DFT results

At the r2SCAN-L level, rhombohedral AsCdSSc (space group R3m, #160) shows an atomic volume of 27.0 A^3/atom.

At the PBEsol level, tetragonal CaHfIr (space group P4/nmm, #129) shows a C33 of 81.58 GPa, a C44 of 11.41 GPa, a direction-averaged Drude plasma frequency of 3.121 eV, an intraband plasma frequency ω_p (E ∥ ab) of 3.559 eV, a c-axis Drude plasma frequency of 1.970 eV and a bulk resistivity × MFP, directional mean of 16.38 10⁻¹⁶ Ω m².

At the PBEsol level, hexagonal In2IrMg4Pd (space group P-6m2, #187) shows a wavenumber of the lowest-lying optical phonon at the Brillouin zone centre (negative if imaginary) of 59.09 cm-1.

According to TM, RbCsAu4P2 (space group I-4m2) has an enthalpy of formation of -0.23 eV per atom.